Computed values

Task: estimate the ωB97X-D3(BJ) result for an intermediate of the gas-phase reaction Ru(EtCp)(dmpd) + Si(NH2)4 → Ru(EtCp)(NH2) + Si(NH2)3(CH(C(CH2)(CH3))2) (singlet, with both the old and the new bonds; second reactant: a molecular model of an amino group; surface modeled: silicon nitride; dmpd: 2,4-dimethylpentadienyl).
Answer: Ru–C distance (bond broken in the reaction) 2.13 Å, Ru-C Mayer bond order (bond broken by the reaction) 1.35, Si–N distance (bond broken in the reaction) 2.00 Å, Si-N Mayer bond order (bond broken by the reaction) 0.68, separation of the ruthenium and nitrogen atoms between which the reaction forms a bond 2.09 Å and Mayer bond order of the Ru–N bond formed in the reaction 0.59

Task: estimate the ωB97X-D3(BJ) result for the product complex of the gas-phase ligand exchange Ru(C2H5)Cp(CO)2 + TiCl4 → RuCpCl(CO)2 + Ti(C2H5)Cl3 (singlet spin state).
Answer: Ru–C distance (bond broken in the reaction) 6.13 Å, Ru-C Mayer bond order (bond broken by the reaction) 0.00, Ti–Cl distance (bond broken in the reaction) 2.69 Å, Ti-Cl Mayer bond order (bond broken by the reaction) 0.37, separation of the ruthenium and chlorine atoms between which the reaction forms a bond 2.39 Å and Mayer bond order of the Ru–Cl bond formed in the reaction 0.72

Q: What does ωB97X-D3(BJ) give for the gas-phase protolysis Ru(dmpd)2 + CH3OH → Ru(CH3O)(dmpd) + Hdmpd (Hdmpd: 2,4-dimethyl-1,3-pentadiene, dmpd: 2,4-dimethylpentadienyl)?
A: The distance between the Ru and C atoms of the reacting bond in the first reactant is 2.15 Å, the MBO(Ru–C) for the reacting bond in the first reactant is 2.79, the q(Ru) (Hirshfeld, reactant 1) is 0.38 e, the bond distance d(H–O) (reactant 2, reacting bond) is 0.96 Å and the Mayer bond order of the reacting H-O bond in the second reactant is 0.98.

Task: estimate the ωB97X-D3(BJ) result for the product complex of the gas-phase ligand exchange RuCl4 + Zn(C2H5)2 → Ru(C2H5)Cl3 + Zn(C2H5)Cl (singlet).
Answer: Ru···C separation in the additional bonding contact between the reactants 2.34 Å, Mayer bond order of the extra ruthenium–carbon bond connecting the two reactant fragments 0.27, Ru···H separation in the additional bonding contact between the reactants 1.87 Å, Mayer bond order of the extra ruthenium–hydrogen bond connecting the two reactant fragments 0.25, r(Cl-Zn) for the shorter additional inter-reactant bond 2.49 Å and MBO(Cl–Zn) for the shorter additional inter-reactant bond 0.32